First-principles data

| formula | space group | theory | bandgap difference (lowest direct − fundamental, DD-r2SCANH) [eV] |
|---|---|---|---|
| Na<sub>3</sub>BiO<sub>3</sub> | I-43m | DD-r2SCANH with spin-orbit coupling | 0.06 |
| LuBi<sub>2</sub>O<sub>4</sub>Br | P4/mmm | DD-r2SCANH with spin-orbit coupling | 0.41 |
| NaBeAsO<sub>4</sub> | Cc | DD-r2SCANH with spin-orbit coupling | 0.08 |
| Ba<sub>2</sub>BiNbO<sub>6</sub> | R-3 | DD-r2SCANH with spin-orbit coupling | 0.03 |